Calculated properties

Q: What does TASK give for tetragonal InAl2P3 (No. 119) (+1% [001] uniaxial strain)?
A: The calculated band gap Eg is 2.45 eV.